Calculated properties

compound  symmetry  system  functional  remark  result
Hf3AlN2  P63/mmc  -  r²SCAN+D3(BJ)-ATM  -  electronic density of states near the Fermi level (within about 0.4 eV) 0.336 states/eV per atom
cesium hexachlororuthenate  No. 225  (110) slab, thickness t = 14.3 Å  HISS  -  calculated band-gap energy 2.56 eV
La2TiZnBiAsO2  No. 24  -  r2SCAN meta-GGA  -  mean bond length at the Bi site for 4-fold coordination 2.786 Å
Na5AuBrCl3  No. 8  -  r2SCAN meta-GGA  doubtful  directionally averaged hole effective mass (harmonic mean) 1.137 m_e
Ga7P3As2Sb2  P1  neutral Ga vacancy (site 1 of 7), 28-atom cell  HSE06 hybrid DFT  -  calculated maximum gap around the Fermi energy 0.803 eV; calculated E_gap (HOMO-LUMO) 0.000 eV
NbWMo4  Cmm2  (010) surface, 8.9 Å film  r2SCAN meta-GGA  -  average nearest-neighbor distance 2.681 Å; extent of the slab's atomic coordinates along the surface normal 6.883 Å; separation of the closest pair of atoms 2.643 Å
K3Na2I5  No. 71  (010) slab, thickness t = 13.7 Å  HSE06 hybrid DFT  -  surface energy γ 0.08 J m⁻²
Pd7ZnAs2Te2  No. 139  neutral vacancy on the Pd sublattice (V_Pd) (6-fold site), 24-site supercell  HSE12  -  electronic density of states near the Fermi level (within about 0.4 eV) 0.350 states/eV per atom
Pt2S3Se  -  S-site Te (Te_S) (site 1 of 3) in a sheet, 16.7% Te doping  HLE17  doubtful  EA 5.45 eV
Heusler VRu2Ga  -  -  PET-MAD-S 1.6 (machine-learned potential)  -  cell volume per atom 13.4 Å3/atom
YGaSe2  R-3m  (11-20) surface, 10.1 Å film  WC  -  EA 3.33 eV
silicon(IV) sulfide  No. 14  Si-site Sb (Sb_Si), 1-in-12 replacement  DFT-LDA  -  M_tot per cell 1 Bohr magnetons; max. atomic spin moment ms 0.282 Bohr magnetons